Relaxed structures from a DFT study of these cases:
- C on O's site with added F near the interface of amorphous HfO2 on amorphous InGaZnO4
- C on O's site near the interface of amorphous HfO2 on amorphous InGaZnO4

They can include metastable forms and reference structures, such as a clean host or a free molecule. Learned potentials proposed many of the starting structures, and made any amorphous part.

A periodic cell (CFGa20Hf40In20O159Zn20, net moment 1 μB), relaxed in r2SCAN:
261
Lattice="11 0 0 0 11 0 0 0 26.3517" pbc="T T T"
O 7.885 1.036 0.048
O 6.063 8.391 0.074
In 1.736 9.317 0.227
O 5.197 0.076 0.445
O 4.368 5.72 0.442
Ga 0.858 4.357 0.726
O 3.446 8.27 0.681
O 10.345 5.584 0.838
In 9.522 2.163 0.918
Zn 5.262 2.015 1.006
O 0.235 7.952 1.111
O 7.625 9.768 1.52
Zn 7.011 7.527 1.581
O 7.195 5.442 1.694
In 4.857 9.569 1.816
O 0.756 10.296 1.83
In 1.888 1.054 1.897
In 9.704 9.572 1.865
O 0.781 2.869 1.993
O 1.845 5.4 1.97
Zn 7.298 0.588 2.074
O 3.673 2.156 2.162
Ga 9.01 5.52 2.23
O 6.673 2.409 2.349
In 3.669 6.594 2.255
O 8.818 7.468 2.284
Ga 0.684 6.803 2.491
O 9.295 0.812 2.618
O 9.24 3.664 2.643
O 5.401 7.757 2.765
O 3.22 10.473 2.789
Zn 2.934 3.769 2.853
Zn 6.243 4.19 2.899
O 2.01 7.852 3.154
O 4.535 4.822 3.405
O 5.858 10.859 3.372
O 10.481 5.944 3.626
Ga 1.646 9.651 3.556
Zn 4.256 0.959 3.688
In 0.116 3.857 3.808
Zn 8.191 2.46 3.893
O 10.379 9.281 3.923
O 1.243 0.647 4.061
O 7.729 5.977 4.537
In 9.176 7.6 4.538
In 10.224 0.366 4.588
O 2.015 4.02 4.56
In 5.863 7.191 4.732
O 3.744 6.775 4.833
Ga 6.878 10.39 4.798
O 6.791 3.279 5.045
O 7.351 8.669 4.959
O 8.195 0.697 5.194
O 10.165 2.621 5.166
O 3.774 1.785 5.355
O 2.205 9.504 5.379
In 3.743 4.748 5.477
Ga 7.308 4.81 5.91
Ga 3.037 7.987 5.969
In 2.079 0.649 6.05
Zn 5.464 2.171 6.067
O 5.991 0.111 6.262
O 5.689 5.627 6.305
O 9.901 7.52 6.532
O 0.049 10.698 6.456
O 4.783 8.443 6.623
Zn 0.431 8.767 6.753
Ga 10.627 3.038 6.914
Ga 7.756 0.951 7.07
O 1.846 7.394 7.213
O 0.09 4.769 7.279
O 8.36 4.823 7.428
Ga 4.901 10.121 7.36
O 1.027 1.927 7.518
O 3.372 4.468 7.508
Ga 9.759 6.054 7.596
Zn 5.627 7.002 7.689
O 3.228 10.806 7.72
O 9.204 2.145 7.776
O 6.467 2.189 7.756
Zn 1.774 5.574 7.873
O 8.557 10.522 7.901
In 10.462 0.354 8.377
O 7.287 7.21 8.645
O 0.657 9.449 8.8
O 5.927 10.223 8.867
Zn 2.123 2.366 9.039
In 7.846 3.407 8.998
Ga 4.265 4.587 9.183
In 7.811 9.104 9.157
Ga 2.362 10.131 9.245
O 4.583 6.512 9.265
Zn 5.404 1.53 9.393
O 10.286 6.501 9.367
O 3.901 2.811 9.672
O 2.381 5.541 9.845
O 6.128 4.507 9.953
Ga 10.978 8.181 9.993
O 3.595 8.961 9.959
O 1.996 0.631 10.167
O 9.945 0.754 10.32
O 7.043 1.97 10.39
Ga 3.165 7.194 10.443
O 0.928 3.045 10.466
In 6.371 6.593 10.509
Ga 5.152 9.805 10.546
O 9.395 8.879 10.583
O 8.924 3.88 10.826
O 4.79 0.499 10.946
Ga 9.612 5.587 10.868
O 6.582 8.769 11.05
O 1.433 7.832 11.074
Ga 1.589 4.54 11.213
Zn 0.522 1.258 11.251
In 8.215 0.623 11.389
O 8.141 6.383 11.631
In 3.383 1.78 11.835
Zn 6.779 3.402 11.755
O 4.523 6.962 11.923
O 0.061 5.266 11.976
O 3.152 4.195 12.102
In 8.572 8.338 12.512
O 0.854 10.047 12.717
In 9.872 3.222 12.772
Ga 4.242 5.36 12.845
O 7.976 2.12 12.963
Ga 1.125 8.179 12.95
O 2.998 9.924 13.04
O 8.5 10.389 13.011
O 10.891 1.435 13.114
O 5.934 4.51 13.123
C 1.955 10.653 13.161
O 10.421 7.556 13.302
F 5.923 0.216 13.376
O 2.062 6.665 13.539
Zn 7.531 5.748 13.679
Zn 5.369 7.8 13.672
O 7.181 7.624 13.848
O 0.793 3.694 13.946
O 9.23 4.802 13.948
Zn 10.182 10.679 13.875
Hf 0.293 5.639 14.158
Hf 1.604 1.682 14.415
Zn 4.34 10.43 14.449
O 4.364 5.953 14.633
Hf 7.348 1.059 14.653
O 1.533 8.653 14.998
O 4.556 8.616 15.249
O 5.933 2.429 15.297
O 0.391 0.02 15.374
O 3.165 0.658 15.404
Hf 2.896 7.268 15.43
Hf 5.287 4.324 15.489
O 8.736 0.013 15.565
O 8.775 2.556 15.588
O 7.083 5.263 15.694
O 3.483 3.279 15.909
O 1.691 5.635 15.891
O 10.193 6.072 15.86
O 5.843 10.921 15.893
Hf 8.925 4.505 16.124
O 0.807 2.244 16.195
Hf 10.015 1.24 16.565
Hf 4.584 1.531 16.588
Hf 0.972 9.605 16.78
O 7.457 7.852 16.972
Hf 5.968 9.197 17.066
O 2.258 7.851 17.295
O 10.614 8.166 17.276
O 10.802 4.228 17.435
Hf 0.497 6.328 17.448
Hf 1.865 3.425 17.456
O 5.371 4.435 17.471
O 10.311 10.609 17.817
O 4.992 7.553 17.862
O 8.241 4.701 17.976
O 5.906 1.595 18.129
Hf 6.674 6.113 18.124
O 2.185 10.413 18.143
O 3.445 2.269 18.244
Hf 8.887 8.677 18.245
O 9.3 1.941 18.327
O 7.445 10.11 18.354
O 2.006 5.192 18.581
O 4.869 10.069 18.586
O 1.029 2.267 18.918
Hf 3.414 8.578 19.025
Hf 5.224 3.311 19.261
Hf 9.918 3.737 19.261
O 10.527 6.046 19.297
O 8.059 7.155 19.312
Hf 9.746 0.429 19.693
Hf 2.506 0.906 19.679
Hf 6.223 0.31 19.768
O 5.767 5.39 19.762
O 1.55 7.844 19.756
O 9.895 9.136 19.97
O 6.792 2.575 20.288
O 4.509 1.335 20.395
Hf 1.343 5.824 20.414
O 8.632 4.676 20.481
O 0.544 0.208 20.607
O 4.185 7.657 20.647
O 2.897 9.982 20.587
O 8.074 0.112 20.758
O 9.716 2.193 20.785
O 4.075 3.886 20.81
O 0.359 4.129 20.829
Hf 9.209 6.545 20.959
Hf 0.721 9.167 21.111
O 2.269 2.011 21.442
O 5.963 9.94 21.464
Hf 4.636 5.78 21.602
Hf 7.564 3.604 21.83
O 0.082 7.035 21.761
Hf 0.39 2.307 21.907
O 7.96 7.803 21.9
O 2.515 5.979 22.01
O 6.475 5.245 22.285
Hf 4.135 9.248 22.256
Hf 4.108 2.373 22.351
Hf 7.889 9.768 22.359
O 2.048 8.711 22.614
O 10.082 9.592 22.553
O 4.007 0.237 22.84
O 8.877 5.508 22.842
O 6.151 2.468 22.926
O 5.06 7.41 23.082
O 4.125 4.322 23.227
O 8.736 2.86 23.318
O 0.587 0.839 23.457
Hf 1.498 6.985 23.486
O 0.416 3.429 23.567
Hf 7.213 6.735 23.582
O 8.495 0.109 23.971
O 7.232 8.785 24.08
O 3.266 2.138 24.316
Hf 9.676 4.409 24.411
Hf 10.372 10.441 24.387
O 3.932 9.272 24.51
O 6.109 0.317 24.554
Hf 7.296 1.999 24.603
O 0.048 6.037 24.583
O 2.913 6.358 24.721
Hf 4.115 0.248 24.87
O 5.863 5.845 24.889
O 0.592 8.633 24.883
Hf 1.194 2.058 25.02
Hf 3.983 4.351 25.195
O 8.472 6.367 25.227
Hf 4.552 7.423 25.34
O 5.558 3.078 25.748
O 8.21 3.619 25.652
Hf 7.248 10.026 25.776
O 10.782 0.794 25.925
O 10.729 3.316 25.947
Hf 10.134 7.288 25.878
O 9.281 9.255 25.89
O 2.236 3.704 26.01
O 2.371 0.392 26.1
Zn 6.801 4.829 26.268

A periodic cell (CFGa20Hf40In20O159Zn20, net moment 1 μB), relaxed in r2SCAN:
261
Lattice="11 0 0 0 11 0 0 0 26.3517" pbc="T T T"
O 7.885 1.038 0.052
O 6.06 8.393 0.072
In 1.736 9.316 0.227
O 5.196 0.074 0.449
O 4.362 5.721 0.446
Ga 0.848 4.355 0.727
O 3.444 8.272 0.684
O 10.335 5.578 0.835
In 9.524 2.16 0.925
Zn 5.258 2.013 1.009
O 0.239 7.946 1.108
O 7.616 9.765 1.522
Zn 7.01 7.525 1.572
O 7.191 5.441 1.69
In 4.851 9.569 1.821
O 0.752 10.29 1.826
In 1.88 1.047 1.904
In 9.699 9.574 1.859
O 0.769 2.862 1.991
O 1.839 5.396 1.964
Zn 7.293 0.585 2.075
O 3.667 2.144 2.162
Ga 9.003 5.513 2.231
O 6.671 2.405 2.347
In 3.66 6.595 2.257
O 8.819 7.466 2.27
Ga 0.679 6.795 2.488
O 9.293 0.797 2.61
O 9.231 3.656 2.646
Zn 2.922 3.764 2.831
O 5.401 7.753 2.755
O 3.212 10.458 2.805
Zn 6.239 4.187 2.888
O 2.003 7.845 3.151
O 4.528 4.812 3.383
O 5.85 10.856 3.371
O 10.474 5.937 3.62
Ga 1.625 9.639 3.557
Zn 4.247 0.951 3.692
In 0.108 3.852 3.812
Zn 8.172 2.456 3.895
O 10.381 9.275 3.915
O 1.236 0.635 4.057
O 2.012 4.011 4.542
O 7.732 5.966 4.516
In 9.172 7.597 4.522
In 10.21 0.364 4.578
In 5.864 7.189 4.714
O 3.742 6.768 4.812
Ga 6.867 10.386 4.798
O 6.766 3.268 5.041
O 7.35 8.666 4.951
O 8.18 0.699 5.184
O 10.158 2.602 5.158
O 3.76 1.771 5.355
In 3.752 4.734 5.443
O 2.141 9.463 5.396
Ga 7.302 4.8 5.889
In 2.056 0.649 6.048
Ga 3.03 7.964 5.965
Zn 5.439 2.168 6.085
O 5.982 0.107 6.262
O 5.689 5.627 6.271
O 0.02 10.714 6.442
O 9.915 7.504 6.505
O 4.775 8.449 6.597
Zn 0.441 8.765 6.693
Ga 10.625 3.006 6.907
Ga 7.745 0.955 7.06
O 0.095 4.744 7.21
O 1.858 7.355 7.221
O 8.35 4.805 7.406
Ga 4.885 10.119 7.354
O 1.022 1.913 7.536
O 3.392 4.407 7.458
Ga 9.761 6.018 7.539
Zn 5.638 7.005 7.646
O 3.204 10.789 7.694
O 9.197 2.136 7.781
O 6.46 2.185 7.76
Zn 1.788 5.512 7.814
O 8.53 10.522 7.895
In 10.442 0.334 8.38
O 7.271 7.219 8.625
O 0.631 9.426 8.734
O 5.878 10.248 8.882
In 7.839 3.398 8.996
Zn 2.117 2.311 9.077
Ga 4.263 4.543 9.143
O 4.584 6.473 9.182
In 7.759 9.12 9.15
Ga 2.334 10.093 9.201
O 10.258 6.421 9.315
Zn 5.411 1.492 9.406
O 3.903 2.779 9.667
O 2.412 5.44 9.784
O 6.129 4.492 9.942
Ga 10.925 8.116 9.856
O 3.57 8.932 9.926
O 1.978 0.568 10.163
O 9.963 0.704 10.338
Ga 3.172 7.132 10.321
O 7.049 1.959 10.405
O 0.919 3.003 10.51
In 6.36 6.579 10.48
O 9.381 8.832 10.509
Ga 5.096 9.795 10.575
O 8.934 3.846 10.836
Ga 9.617 5.552 10.855
O 1.39 7.692 10.886
O 4.788 0.498 10.977
O 6.547 8.759 11.028
Ga 1.593 4.521 11.195
Zn 0.544 1.201 11.28
In 8.234 0.635 11.418
O 8.148 6.364 11.6
Zn 6.784 3.406 11.751
O 4.502 6.907 11.824
In 3.425 1.81 11.885
O 0.08 5.288 11.973
O 3.126 4.214 12.133
In 8.574 8.311 12.46
Ga 1.21 8.121 12.732
In 9.883 3.22 12.793
Ga 4.254 5.367 12.837
O 3.679 9.555 12.95
C 2.382 9.691 12.896
O 8 2.131 12.991
O 8.577 10.333 12.963
O 10.867 1.375 13.126
O 5.934 4.502 13.12
O 1.845 10.803 13.112
O 10.499 7.718 13.26
F 6.014 0.289 13.4
Zn 5.27 7.968 13.524
O 2.05 6.677 13.57
Zn 7.489 5.778 13.671
O 7.082 7.649 13.74
O 9.236 4.85 13.929
O 0.77 3.67 13.967
Zn 10.102 10.642 14.009
Hf 0.33 5.646 14.159
Hf 1.563 1.65 14.412
Zn 4.421 10.472 14.543
O 4.364 5.979 14.614
Hf 7.345 1.16 14.709
O 1.687 8.767 15.096
O 5.926 2.486 15.342
O 0.385 0.021 15.378
O 3.17 0.692 15.373
O 4.634 8.613 15.36
Hf 5.279 4.383 15.513
Hf 2.935 7.305 15.465
O 8.742 0.069 15.576
O 8.794 2.607 15.611
O 7.088 5.298 15.678
O 10.222 6.117 15.841
O 1.706 5.649 15.9
O 5.854 10.974 15.928
O 3.495 3.322 15.959
Hf 8.933 4.566 16.112
O 0.839 2.245 16.186
Hf 10.033 1.284 16.598
Hf 4.569 1.571 16.614
Hf 1.01 9.617 16.813
O 7.474 7.872 16.983
Hf 5.966 9.191 17.065
O 10.634 8.191 17.29
O 10.808 4.244 17.42
O 2.278 7.821 17.355
Hf 1.874 3.456 17.463
O 5.387 4.482 17.496
Hf 0.515 6.351 17.454
O 10.321 10.647 17.829
O 5.024 7.561 17.923
O 8.259 4.744 17.968
O 5.898 1.625 18.141
Hf 6.683 6.144 18.163
O 2.221 10.44 18.156
O 9.285 1.968 18.34
O 3.44 2.295 18.27
Hf 8.898 8.708 18.256
O 7.47 10.145 18.366
O 2.012 5.202 18.598
O 4.888 10.076 18.603
O 1.018 2.283 18.909
Hf 3.43 8.589 19.055
Hf 5.233 3.337 19.278
Hf 9.926 3.763 19.26
O 10.535 6.06 19.299
O 8.073 7.189 19.332
Hf 9.74 0.45 19.706
Hf 2.507 0.927 19.699
Hf 6.226 0.321 19.774
O 5.781 5.407 19.796
O 1.555 7.867 19.785
O 9.904 9.169 19.98
O 6.796 2.594 20.297
O 4.511 1.348 20.408
Hf 1.347 5.844 20.428
O 8.629 4.693 20.475
O 0.546 0.233 20.617
O 2.901 10.002 20.604
O 4.187 7.668 20.675
O 8.073 0.133 20.779
O 9.714 2.218 20.79
O 4.077 3.9 20.823
O 0.358 4.149 20.837
Hf 9.216 6.553 20.97
Hf 0.724 9.191 21.128
O 2.268 2.036 21.453
O 5.965 9.948 21.473
Hf 4.638 5.787 21.626
Hf 7.579 3.617 21.839
O 0.082 7.047 21.773
Hf 0.386 2.325 21.917
O 7.968 7.809 21.914
O 2.515 5.989 22.024
O 6.478 5.248 22.305
Hf 4.136 9.26 22.273
Hf 4.114 2.383 22.361
Hf 7.889 9.776 22.366
O 2.05 8.724 22.629
O 10.084 9.601 22.561
O 4.009 0.25 22.849
O 8.879 5.504 22.843
O 6.159 2.48 22.932
O 5.064 7.418 23.1
O 4.127 4.33 23.238
O 8.749 2.86 23.323
O 0.583 0.849 23.462
Hf 1.495 6.996 23.497
O 0.423 3.442 23.576
Hf 7.213 6.741 23.593
O 8.495 0.118 23.976
O 7.234 8.794 24.085
O 3.267 2.146 24.325
Hf 9.677 4.415 24.42
Hf 10.37 10.448 24.395
O 3.933 9.281 24.517
O 6.108 0.324 24.558
Hf 7.303 2 24.604
O 0.045 6.043 24.59
O 2.908 6.364 24.729
Hf 4.115 0.256 24.88
O 5.862 5.85 24.898
O 0.587 8.638 24.886
Hf 1.195 2.061 25.027
Hf 3.978 4.354 25.207
O 8.471 6.369 25.228
Hf 4.55 7.425 25.345
O 8.206 3.622 25.651
O 5.553 3.081 25.757
Hf 7.242 10.03 25.781
O 10.785 0.794 25.933
O 10.723 3.312 25.948
Hf 10.129 7.291 25.884
O 9.279 9.26 25.897
O 2.231 3.705 26.019
O 2.37 0.394 26.104
Zn 6.793 4.822 26.269

A periodic cell (CFGa20Hf40In20O159Zn20, charge -1), relaxed in r2SCAN:
261
Lattice="11 0 0 0 11 0 0 0 26.3517" pbc="T T T"
O 7.867 1.021 0.048
O 6.062 8.376 0.061
In 1.731 9.3 0.224
O 5.178 0.072 0.449
O 4.372 5.712 0.45
Ga 0.863 4.352 0.722
O 3.448 8.268 0.684
In 9.497 2.167 0.903
O 10.344 5.581 0.865
Zn 5.26 2.008 1.008
O 0.226 7.952 1.103
O 7.599 9.762 1.518
Zn 7.017 7.533 1.572
O 7.193 5.437 1.706
In 4.848 9.579 1.827
In 9.693 9.586 1.848
O 0.753 10.292 1.817
In 1.879 1.05 1.9
O 1.848 5.411 1.946
O 0.799 2.884 2.006
Zn 7.294 0.586 2.085
O 3.669 2.15 2.16
In 3.657 6.613 2.248
O 6.67 2.419 2.347
Ga 9.002 5.526 2.258
O 8.822 7.478 2.277
Ga 0.669 6.791 2.473
O 9.303 0.783 2.572
O 9.232 3.658 2.656
O 5.408 7.765 2.744
Zn 2.918 3.763 2.842
O 3.203 10.463 2.812
Zn 6.224 4.205 2.922
O 1.984 7.853 3.136
O 4.506 4.851 3.387
O 5.844 10.869 3.378
O 10.474 5.948 3.628
Ga 1.599 9.646 3.552
Zn 4.24 0.955 3.697
In 0.115 3.868 3.813
Zn 8.134 2.516 3.9
O 10.378 9.31 3.912
O 1.212 0.67 4.037
O 2.014 4.073 4.542
O 7.746 6.033 4.531
In 9.188 7.637 4.544
In 10.184 0.408 4.57
In 5.88 7.281 4.721
O 3.758 6.872 4.804
Ga 6.848 10.455 4.842
O 7.37 8.742 4.934
O 6.715 3.4 5.002
O 8.143 0.816 5.136
O 10.174 2.641 5.172
O 3.741 1.801 5.335
In 3.742 4.856 5.427
O 2.111 9.503 5.382
Ga 7.285 4.89 5.919
In 2.02 0.7 6.03
Ga 3.042 8.045 5.985
Zn 5.39 2.255 6.094
O 5.946 0.197 6.273
O 5.708 5.782 6.301
O 0.003 10.769 6.433
O 9.945 7.54 6.516
O 4.773 8.581 6.58
Zn 0.443 8.823 6.724
Ga 10.659 3.068 6.918
Ga 7.738 1.101 7.039
O 0.106 4.814 7.195
O 1.869 7.42 7.227
O 3.411 4.511 7.415
O 8.322 4.938 7.443
Ga 4.823 10.24 7.379
O 1.044 1.972 7.515
Ga 9.784 6.081 7.593
O 6.482 2.349 7.684
Zn 5.715 7.204 7.659
O 8.483 10.595 7.745
O 3.103 10.832 7.679
O 9.203 2.251 7.775
Zn 1.793 5.578 7.832
In 10.376 0.38 8.358
O 7.256 7.576 8.702
O 0.583 9.473 8.761
Zn 2.163 2.405 9.044
In 7.871 3.519 9.029
O 5.696 10.482 8.954
Ga 4.308 4.667 9.096
O 4.595 6.629 9.137
Ga 2.258 10.201 9.238
In 7.71 9.484 9.341
Zn 5.399 1.588 9.441
O 10.238 6.398 9.387
O 3.942 2.891 9.576
O 2.483 5.516 9.76
O 6.141 4.663 9.871
Ga 10.887 8.123 9.879
O 3.503 9.072 9.99
O 1.996 0.703 10.21
O 9.953 0.818 10.293
O 7.033 2.137 10.329
O 0.893 3.203 10.339
Ga 3.207 7.227 10.311
In 6.382 6.702 10.455
O 9.396 8.852 10.58
Ga 5 9.967 10.684
O 1.393 7.696 10.854
O 8.915 3.864 10.994
Ga 9.637 5.538 11.021
In 8.089 0.523 11.231
O 4.878 0.686 11.171
Zn 0.455 1.503 11.2
Ga 1.611 4.627 11.155
O 6.23 8.724 11.271
O 8.153 6.451 11.64
Zn 6.752 3.411 11.75
O 4.391 6.902 11.851
In 3.314 1.775 11.992
O 0.203 5.516 12.041
O 3.071 4.23 12.178
In 8.505 8.451 12.486
Ga 1.189 8.079 12.671
Ga 4.275 5.357 12.839
C 2.295 9.673 12.864
O 3.581 9.7 12.904
O 7.683 1.979 12.964
O 10.802 1.357 13.072
O 5.96 4.519 13.106
O 8.482 10.487 13.139
O 1.63 10.723 13.113
In 9.517 2.981 13.155
Zn 5.426 8.263 13.222
O 10.501 8.431 13.263
F 5.892 10.412 13.44
Zn 7.503 5.841 13.681
O 1.938 6.741 13.721
Zn 10.374 10.382 13.665
O 7.133 7.697 13.827
O 9.315 4.908 13.87
O 0.827 3.518 14.034
Hf 0.446 5.4 14.197
Hf 1.464 1.557 14.433
Hf 7.117 0.626 14.473
O 4.286 5.741 14.668
Zn 3.917 10.074 14.864
O 5.918 2.255 15.196
O 2.057 8.933 15.206
O 4.726 8.36 15.329
O 3.053 0.655 15.427
O 9.134 2.701 15.408
Hf 5.36 4.203 15.438
O 0.22 10.921 15.364
Hf 3.011 7.171 15.497
O 7.14 5.191 15.628
O 8.425 0.102 15.775
O 10.325 6.075 15.802
O 5.657 10.783 15.924
O 3.557 3.236 15.971
O 1.78 5.475 15.972
Hf 9.011 4.564 16.108
O 0.835 2.112 16.264
Hf 9.911 1.17 16.529
Hf 4.575 1.466 16.573
Hf 1.006 9.589 16.799
O 7.5 7.75 16.981
Hf 5.967 9.047 17.055
O 10.661 8.128 17.266
Hf 1.893 3.395 17.421
O 10.851 4.218 17.426
O 2.273 7.694 17.368
O 5.487 4.339 17.453
Hf 0.574 6.295 17.478
O 10.278 10.567 17.842
O 5.019 7.444 17.92
O 8.311 4.675 17.961
O 5.887 1.515 18.125
Hf 6.701 6.031 18.146
Hf 8.912 8.63 18.247
O 2.19 10.364 18.175
O 9.3 1.929 18.308
O 3.434 2.21 18.258
O 7.439 10.014 18.372
O 2.043 5.125 18.646
O 4.877 9.957 18.607
O 1.025 2.279 18.972
Hf 3.423 8.504 19.059
Hf 5.223 3.243 19.247
Hf 9.962 3.704 19.241
O 10.56 6.009 19.306
O 8.079 7.105 19.328
Hf 6.207 0.216 19.74
Hf 9.738 0.405 19.682
Hf 2.492 0.888 19.687
O 5.778 5.316 19.773
O 1.557 7.799 19.798
O 9.909 9.064 19.987
O 6.794 2.535 20.271
O 4.508 1.281 20.397
Hf 1.359 5.773 20.442
O 8.662 4.641 20.479
O 0.532 0.176 20.612
O 2.896 9.936 20.605
O 8.068 0.062 20.742
O 4.193 7.598 20.678
O 9.705 2.163 20.78
O 4.083 3.834 20.817
O 0.35 4.104 20.877
Hf 9.227 6.515 20.959
Hf 0.725 9.134 21.121
O 2.27 1.968 21.466
O 5.961 9.89 21.477
Hf 4.645 5.718 21.612
Hf 7.574 3.562 21.798
O 0.09 7.004 21.791
Hf 0.384 2.271 21.898
O 7.965 7.77 21.904
O 2.526 5.938 22.041
Hf 4.116 2.329 22.349
O 6.492 5.206 22.289
Hf 4.133 9.213 22.269
Hf 7.892 9.734 22.354
O 2.05 8.68 22.637
O 10.078 9.569 22.562
O 4.011 0.203 22.846
O 6.157 2.431 22.916
O 8.889 5.495 22.852
O 5.072 7.378 23.104
O 4.14 4.285 23.235
O 8.731 2.838 23.312
O 0.587 0.81 23.463
Hf 1.497 6.955 23.495
O 0.408 3.393 23.572
Hf 7.215 6.708 23.582
O 8.488 0.093 23.97
O 7.246 8.761 24.082
O 3.266 2.107 24.319
Hf 9.681 4.382 24.399
Hf 10.366 10.425 24.388
O 3.926 9.246 24.518
O 6.1 0.295 24.558
Hf 7.29 1.976 24.593
O 0.05 6.008 24.608
O 2.916 6.33 24.733
Hf 4.107 0.223 24.875
O 5.866 5.811 24.895
O 0.579 8.614 24.886
Hf 1.192 2.041 25.021
Hf 3.993 4.335 25.201
O 8.463 6.343 25.241
Hf 4.557 7.398 25.342
O 5.566 3.061 25.748
O 8.223 3.588 25.658
Hf 7.242 10.01 25.773
O 10.767 0.792 25.923
Hf 10.124 7.268 25.886
O 9.275 9.246 25.902
O 10.735 3.312 25.957
O 2.243 3.683 26.012
O 2.361 0.373 26.102
Zn 6.824 4.816 26.275
